Calculated properties

We ran SCAN on rock salt PbTe and found that its E_form is -0.38 eV atom⁻¹. In experiments on it, the formation enthalpy is -69.5 kJ/mol.